First-principles data

Crystal & Space group & Case & Method & Typical distance from Ag to the nearest Ag [Å] & Typical distance from Ag to the nearest W [Å] & Typical distance from W to the nearest W [Å] \\
\hline
W (wolfram) & Im3̄m & randomly placed Ag atoms on W sites, concentration of 6.0 per 100 host sites & DFT (PBEsol) & 3.19 & 2.75 & 2.69 \\